DFT results

Hf3InN4 (Pm-3m) | BLYP (remark: doubtful: it includes the strain energy of another functional's geometry) | E_mix (ref. HfN and InN, both Fm-3m): 116.2 meV atom⁻¹